Calculated properties

1. tetragonal BaMg6Bi4 in No. 139: r2SCAN+rVV10 DOS(E_F) (with SOC) 0.43 per eV per atom